| Compound | Symmetry | System | Functional | Remark | Result |
|---|---|---|---|---|---|
| hexagonal elemental ruthenium | P63/mmc, hexagonal | silicon on a ruthenium site at an I2-type (0001) stacking fault | RPBE on r2SCAN geometries | not checked against measurements | segregation energy (on the site nearest the fault plane, negative if bound) -0.317 eV |
| cubic germanium | Fd-3m, cubic | copper interstitial at a coherent twin boundary (CTB) lying on (111), charge +1 | HSE06 on r2SCAN geometries (VASP) | not checked against measurements | segregation energy (on the lowest site in the fault, negative if bound) -0.056 eV |